CAM-B3LYP run on FeO in Fm-3m, on the r2SCAN+U structure finished: calculated E_g (direct) = 6.29 eV
r²SCAN0 run on PbCuAsS3 in Pmn21, on the r2SCAN structure finished: calculated E_g (direct) = 2.57 eV; vs expt.: band gap 1.31 eV (orthorhombic)